carbon (R-3, No. 148), (10-11) face, d_slab = 7.1 Å, hydrogen termination | DFT-PBEsol | ionization energy: 4.11 eV
Al1 As1 In2 Sb2 (Imm2, No. 44), (100) face, slab thickness = 4.4 Å | DFT-PBEsol | calculated band gap: 1.23 eV
bismuth oxytelluride (I4/mmm, No. 139), (101) face, slab thickness = 3.8 Å | DFT-PBEsol | mean distance to the nearest neighbour: 2.307 Å | distance between the film's outermost nuclei: 1.937 Å | shortest distance between two atoms: 2.109 Å
lutetium tantalate (Pc, No. 7), (010) face, slab thickness = 5.0 Å | DFT-HSE06 | calculated band gap: 5.70 eV
ordered Ga0.5Al0.5Se0.75S0.25 (P3m1, No. 156), Bi on the Se site (site 5 of 6), 1-in-18 replacement | optB88-vdW | calculated widest gap near the Fermi level: 0.539 eV | calculated gap between filled and empty levels: 0.000 eV
Pb3 S1 Se2 (Immm, No. 71) | SevenNet-0 (machine-learned potential) | volume: 29.1 Å³/atom
Cd3 Mn1 Te4 (Pmm2, No. 25), Bi on the Te site (next to 3 Cd and 1 Mn), 1-in-16 replacement | DFT-r2SCAN | substitution energy: 2.04 eV
GeSi2C3 (Cm), neutral Si vacancy (site 1 of 4), 36-atom cell | DFT-PBEsol | mean outward shift of the defect site's first shell of neighbours: 0.103 Å | largest shift of a host atom: 0.205 Å